Calculated properties

Calculations on Ga2V2O7 [C2/m, No. 12] with r2SCAN+rVV10 yield a net moment of 0.2 μB/atom. Calculations on neutral interstitial antimony in La5PSb4 [I4/mmm, No. 139] (30-atom host supercell) with DFT-LDA yield a density of states within about 0.4 eV of the Fermi level of 0.307 states/eV per atom. With r2SCAN meta-GGA, we obtain for the (110) surface of RuPtNi2Al4 [P4mm, No. 99] (6.4 Å thin film) a density of states within about 0.2 eV of the Fermi level of 0.412 states/eV per atom. With DFT (PBEsol), we obtain for platinum incorporated on the cobalt sublattice in ZrTaCoSi2 [I-4m2, No. 119] (1 out of 5) a density of states within about 0.4 eV of the Fermi level of 0.826 states/eV per atom, a spin polarisation near the Fermi level of -4.19 %, a net spin moment of the cell of 5.608 μB and a largest spin moment on one atom of 0.958 μB. Calculations on Ru3CuAl2 [P-3m1, No. 164] with DFT (PBEsol) yield a density of states within about 0.2 eV of the Fermi level of 1.073 states/eV per atom, a shear modulus (Hill average) of 107.2 GPa, a Young's modulus (Hill average) of 278.0 GPa, an elastic constant C11 of 407.9 GPa, an elastic constant C12 of 156.1 GPa and an elastic constant C13 of 117.3 GPa. With DFT-LDA, we obtain for Nb3W3PtAl [R3, No. 146] a density of states within about 0.4 eV of the Fermi level of 1.029 states/eV per atom. With HSE06 hybrid DFT, we obtain for K4CdBi2 [R-3m] a volume of 48 Å³/atom. Calculations on Ga2TeSe4 [I4/m] with DFT (PBEsol) yield an elastic Debye temperature of 219.0 K.